{"formula": "Si vacancy with added H near the interface of nitrided SiO2 on 4H-SiC(11-20)", "case": "2.2 Å into the 4H-SiC from interface 1", "xc": "HSE06 hybrid DFT", "remark": "one site in one model", "net spin moment (charge state -1) [μB]": 2, "length of the H atom's shortest bond, to N (charge state -1) [Å]": 1.018, "intrinsic atomic orbital (IAO) charge of the H atom (charge state -1) [e]": 0.31, "largest Hirshfeld spin of one atom, on C (charge state -1) [μB]": 0.52}
{"formula": "C_Al near the a-Al₂O₃/a-InGa₃Zn₂O₈ interface", "case": "0.6 Å into the amorphous InGa3Zn2O8 from interface 1, at a site bonded to 5 O", "xc": "HSE06 hybrid DFT", "remark": "one site in one model", "net spin moment (charge state +1) [μB]": 0.00, "length of the C atom's shortest bond, to O (charge state +1) [Å]": 1.232, "intrinsic atomic orbital (IAO) charge of the C atom (charge state +1) [e]": 0.76}
{"formula": "near-interface Ga dangling bond (N3 backbonds) + SH, Si₃N₄ on polar GaN", "case": "0.6 Å into the GaN from interface 1, the Ga face, (0001), of GaN against Si3N4", "xc": "HSE06 hybrid DFT", "remark": "one site in one model; the passivant also bonds to other atoms; the defect moves or rebonds away from this site; its depth differs with its charge", "net spin moment (charge state +1) [μB]": 1, "largest Hirshfeld spin of one atom, on N (charge state +1) [μB]": 0.46}
{"formula": "Ge on Si's site near the interface of HfO2/SiO2 on Si(001)", "case": "0.7 Å into the amorphous SiO2 from interface 2, the first interface of SiO2 with HfO2, at a site bonded to 4 O", "xc": "HSE06 hybrid DFT", "remark": "one site in one model", "net spin moment (charge state 0) [μB]": 0.00, "length of the Ge atom's shortest bond, to O (charge state 0) [Å]": 1.715, "intrinsic atomic orbital (IAO) charge of the Ge atom (charge state 0) [e]": 1.62}
{"formula": "interstitial O near the interface of orthorhombic HfO2(100) on amorphous SiO2", "case": "0.5 Å into the amorphous SiO2 from interface 1, bonded to 1 Hf + 1 O at charge +1, bonded to 1 Hf + 1 Si at charge -2", "xc": "HSE06 hybrid DFT", "remark": "one site in one model", "net spin moment (charge state -1) [μB]": 1, "length of the O atom's shortest bond, to Si (charge state -1) [Å]": 1.776, "intrinsic atomic orbital (IAO) charge of the O atom (charge state -1) [e]": -0.51, "largest Hirshfeld spin of one atom, on O (charge state -1) [μB]": 0.79}
{"formula": "N vacancy close to the GaN(0001)/Al₂SiO₅ interface", "case": "1.5 Å into the GaN from interface 1, the Ga face, (0001), of GaN against Al2SiO5, at a site bonded to 4 Ga", "xc": "HSE06 hybrid DFT", "remark": "one site in one model", "net spin moment (charge state -1) [μB]": 0.00, "shortest distance across the vacancy, Ga-Ga (charge state -1) [Å]": 2.59}
{"formula": "Ge dangling bond (backed by two Si and one Ge) with N in place of the Ge near the interface of SiO2 on relaxed Si0.25Ge0.75(001)", "case": "1.4 Å into the Si0.25Ge0.75 from interface 1", "xc": "HSE06 hybrid DFT", "remark": "one site in one model", "net spin moment (charge state +2) [μB]": 0.00, "length of the N atom's shortest bond, to Si (charge state +2) [Å]": 1.677, "intrinsic atomic orbital (IAO) charge of the N atom (charge state +2) [e]": -0.95}
{"formula": "interstitial O near the interface of Si4O5N2 on Si(001)", "case": "0.1 Å into the amorphous Si4O5N2 from interface 1, bonded to 2 Si at charge 0, bonded to 2 Si at charge -2", "xc": "HSE06 hybrid DFT", "remark": "one site in one model; its rebonding leaves an atom further out short of a bond", "net spin moment (charge state -1) [μB]": 1, "length of the O atom's shortest bond, to Si (charge state -1) [Å]": 1.637, "intrinsic atomic orbital (IAO) charge of the O atom (charge state -1) [e]": -0.91, "largest Hirshfeld spin of one atom, on Si (charge state -1) [μB]": 0.46}
{"formula": "oxygen vacancy near the a-La₂O₃/a-SiO₂ interface", "case": "6.0 Å into the amorphous SiO2 from interface 1, at a site bonded to 2 Si", "xc": "HSE06 hybrid DFT", "remark": "one site in one model", "net spin moment (charge state +1) [μB]": 1, "shortest distance across the vacancy, Si-Si (charge state +1) [Å]": 3.14, "largest Hirshfeld spin of one atom, on Si (charge state +1) [μB]": 0.69}
{"formula": "In_Si near the a-SiO₂/a-InGaZnO₄ interface", "case": "2.1 Å into the amorphous SiO2 from interface 2, at a site bonded to 4 O", "xc": "HSE06 hybrid DFT", "remark": "one site in one model", "net spin moment (charge state +1) [μB]": 0.00, "length of the In atom's shortest bond, to O (charge state +1) [Å]": 1.968, "intrinsic atomic orbital (IAO) charge of the In atom (charge state +1) [e]": 1.35}
{"formula": "Mo-substitutional Bi in freestanding ML 2H-MoTe₂", "xc": "HSE06 hybrid DFT", "remark": "may be a broken-symmetry spin state; such sites, shapes and spins missed their lab check", "net spin moment (charge -2) [μB]": 1}
{"formula": "In on Hf's site near the interface of amorphous HfO2 on amorphous In3GaZn2O8", "case": "5.6 Å into the amorphous HfO2 from interface 2, at a site bonded to 6 O", "xc": "HSE06 hybrid DFT", "remark": "one site in one model", "net spin moment (charge state 0) [μB]": 1, "length of the In atom's shortest bond, to O (charge state 0) [Å]": 2.047, "intrinsic atomic orbital (IAO) charge of the In atom (charge state 0) [e]": 1.19, "largest Hirshfeld spin of one atom, on O (charge state 0) [μB]": 0.80}
{"formula": "single H₂ molecule on a pristine free-standing 1H-MoS₂ monolayer", "case": "at the transition state for passing through", "xc": "HSE06-D3(BJ) on r²SCAN+rVV10 geometries", "remark": "the gas bonds to the opening on its way, and may stay there; the molecule splits and forms again on the way", "net spin moment [μB]": 2, "computed gap between the filled and empty levels at Γ (in a periodic sheet of 81 atoms) [eV]": 1.42}
{"formula": "V_N+H defect near the interface of a pseudomorphic Al₀.₂₅Ga₀.₇₅N film on GaN(0001)", "case": "1.0 Å into the Al0.25Ga0.75N from interface 1, the Ga face, (0001), of GaN against Al0.25Ga0.75N", "xc": "HSE06 hybrid DFT", "remark": "one site in one model", "net spin moment (charge state 0) [μB]": 0.00, "length of the H atom's shortest bond, to Ga (charge state 0) [Å]": 1.675, "intrinsic atomic orbital (IAO) charge of the H atom (charge state 0) [e]": -0.18}
{"formula": "Ni on Si's site near the interface of pseudomorphic Si0.75Ge0.25 on Si(001)", "case": "1.9 Å into the Si from interface 1, at a site bonded to 4 Si", "xc": "HSE06 hybrid DFT", "remark": "one site in one model", "net spin moment (charge state -2) [μB]": 2, "length of the Ni atom's shortest bond, to Si (charge state -2) [Å]": 2.240, "intrinsic atomic orbital (IAO) charge of the Ni atom (charge state -2) [e]": 0.57, "largest Hirshfeld spin of one atom, on Ni (charge state -2) [μB]": 1.04}
{"formula": "Ga dangling bond (backed by two As and one O) with an added Cl near the Al₂O₃/cation-terminated In₀.₅Ga₀.₅As(001) interface", "case": "0.3 Å into the In0.5Ga0.5As from interface 2, the lower cation-terminated (001) face of In0.5Ga0.5As against Al2O3", "xc": "HSE06 hybrid DFT", "remark": "one site in one model; the passivant also bonds to other atoms", "net spin moment (charge state 0) [μB]": 0.00, "length of the Cl atom's shortest bond, to Ga (charge state 0) [Å]": 2.331, "intrinsic atomic orbital (IAO) charge of the Cl atom (charge state 0) [e]": -0.24}